First-principles data

Calculations on a neutral Ca vacancy in CaY2HfP4 (space group P2/m) (32-atom cell) with rev-vdW-DF2 yield a near-Fermi-level density of states (DOS, window half-width ≈ 0.4 eV) of 0.303 states/eV per atom.

Calculations on Sn substituting for Ru in Ba3ZrRu2O9 (space group P63/mmc) (1 in 4) with DFT (r2SCAN) yield a near-Fermi-level density of states (DOS, window half-width ≈ 0.4 eV) of 0.436 states/eV per atom.

Calculations on a (10-10) slab of Cr1 N1 Ta1 (space group P31m, #157) (thickness t = 8.7 Å) with hybrid DFT (HSE06) (remark: doubtful: it includes the strain energy of another functional's geometry) yield an E_surf of 0.99 J/m2.

With hybrid DFT (HSE06), we obtain for a Ga atom occupying an Al lattice site in Al1 Cd2 Li1 Se4 (space group I-4, #82) (1-in-5 replacement) (remark: doubtful: it includes the strain energy of another functional's geometry) a substitution energy of 0.79 eV.

With r2SCAN+D3(BJ)-ATM, we obtain for a (010) slab of Ag1 Au4 Cu3 Sn4 (space group C2/m, #12) (thickness t = 19.6 Å) a calculated bandgap of 0.00 eV.

Calculations on a neutral vacancy on the Sc sublattice in Mg2 O6 Sb1 Sc1 (space group R3, #146) (40-atom host supercell, chemical potentials taken from the elemental phases) with DFT (r2SCAN) yield a defect formation energy of 14.37 eV.

Calculations on GaAl2As2Sb (space group Imm2) with hybrid DFT (HSE06) yield a calculated bandgap of 1.65 eV.

With MACE-MPA-0 (machine-learned potential), we obtain for IrNi7GeSi7 (space group Pm) an enthalpy of formation of -0.50 eV per atom.

With HISS, we obtain for K2TaSnO6 (space group Fm-3m) a near-Fermi-level density of states (DOS, window half-width ≈ 0.4 eV) of 0.406 states/eV per atom.

With hybrid DFT (HSE06), we obtain for the (010) surface of Ba2AgCu (space group P21/m) (4.6 Å film) (remark: doubtful) a calculated minimum vertical band gap of 0.386 eV.

With optB88-vdW, we obtain for CoRh7Al8 (space group Cmmm) (middle pair) (remark: doubtful: it includes the strain energy of another functional's geometry) a binding energy E_b of the defect pair (negative for attraction) of -0.005 eV.

With DFT (r2SCAN), we obtain for Sr substituting for Cs in Cs2ThBr5I (space group I4mm) (1 in 8) a total spin magnetic moment of the cell of 1 μB and a maximum local spin moment of 0.255 μB.

With r2SCAN+D3(BJ), we obtain for ordered Hf0.25Ti0.75Se2 (space group P-3m1, #164) an enthalpy of formation of -1.36 eV per atom.

With MACE-MPA-0 (machine-learned potential), we obtain for a (110) slab of Fe1 Ti4 (space group I4/m, #87) (thickness t = 15.0 Å) an E_surf of 1.82 J/m2.

With MACE-MPA-0 (machine-learned potential), we obtain for a neutral vacancy on the In sublattice (site 1 of 4) in In5 Ir1 (space group Pmma, #51) (In-rich case, periodic cell with 24 atoms) a defect formation energy of 0.76 eV.

With r2SCAN+D3(BJ), we obtain for a (10-10) slab of Ag1 Cu2 Ga1 Sc4 (space group R-3m, #166) (thickness t = 4.0 Å) a near-Fermi-level density of states (DOS, window half-width ≈ 0.2 eV) of 1.075 states/eV per atom.

With hybrid DFT (HSE06), we obtain for a neutral vacancy on the Pt sublattice (site 2 of 3) in Cu7 Pt5 (space group C2/m, #12) (Pt-rich case, periodic cell with 36 atoms) (remark: doubtful: it includes the strain energy of another functional's geometry) a defect formation energy of 1.50 eV.

Calculations on an As atom occupying a S lattice site (next to 3 Cd) in Cd3 Pb1 S4 (space group Pm, #6) (1-in-16 replacement) with AM05 yield a total spin magnetic moment of the cell of 0.999 μB and a maximum local spin moment of 0.176 μB.

Calculations on a (11-20) slab of Ni2 Sb1 Sn1 (space group P-6m2, #187) (thickness t = 9.8 Å) with DFT (r2SCAN) yield an E_vac − E_F of 4.70 eV.

Calculations on Sc2AlInN4 (space group Pm) with PET-OMAD-S (machine-learned potential) yield a shear sound speed (polycrystalline) of 3.344 km/s and a Debye temperature from elastic wave velocities of 470.7 K.

Calculations on TaWMo3 (space group I4mm) with HSEsol yield a near-Fermi-level density of states (DOS, window half-width ≈ 0.4 eV) of 0.308 states/eV per atom.

Calculations on a neutral vacancy on the Ge sublattice (site 1 of 2) in Ge1 Zr2 (space group P31m, #157) (Ge-rich case, periodic cell with 27 atoms) with DFT (r2SCAN) yield a defect formation energy of 3.65 eV.

With DFT-PBEsol, we obtain for neutral Ar in an interstitial position in La2 P2 Pd1 Pt1 (space group P-6m2, #187) (24-site supercell) a near-Fermi-level density of states (DOS, window half-width ≈ 0.4 eV) of 0.346 states/eV per atom.

With DFT-PBEsol, we obtain for a (110) slab of Co1 Ni1 Ti1 Zn1 (space group F-43m, #216) (thickness t = 8.1 Å) an E_surf of 2.11 J/m2.

Calculations on Mg1 Pb1 Se3 Sn1 (space group P3m1, #156) with DFT-PBEsol yield a Hill shear modulus of 29.18 GPa, an E_Hill of 74.87 GPa, a single-crystal elastic constant C11 of 91.42 GPa, a single-crystal elastic constant C12 of 35.89 GPa, a single-crystal elastic constant C13 of 44.07 GPa and a single-crystal elastic constant C33 of 86.78 GPa.

With HSE12s, we obtain for a (100) slab of Mg1 Pt2 Ti2 (space group P4/mbm, #127) (thickness t = 11.3 Å) an E_vac − E_F of 4.13 eV.

With HSE06+D3(BJ), we obtain for a Te atom occupying a S lattice site (site 1 of 2) in 4Hb-tantalum disulfide (space group P63/mmc, #194) (1-in-24 replacement) a near-Fermi-level density of states (DOS, window half-width ≈ 0.4 eV) of 0.406 states/eV per atom.

Calculations on Al4 As2 Ga1 Sb3 (space group I-4m2, #119) with DFT (LDA) yield an orientationally averaged effective hole mass (harmonic average) of 0.158 m0.

With r2SCAN+rVV10, we obtain for a Co atom occupying an Ir lattice site in iridium triarsenide (space group Im-3, #204) (1-in-8 replacement) a calculated highest occupied to lowest unoccupied eigenvalue gap of 0.125 eV.

With mBEEF, we obtain for CdHg3SeS3 (space group R3m) a cell volume per atom of 26.9 A^3/atom.

Calculations on a (010) slab of Hg1 Pb2 S5 Sn2 (space group Cm, #8) (thickness t = 6.2 Å) with DFT-PBEsol yield an E_surf of 0.40 J/m2.

With EAM (force field), we obtain for Ag3 Al2 Cu3 (space group Pmm2, #25) a cell volume per atom of 15.4 A^3/atom.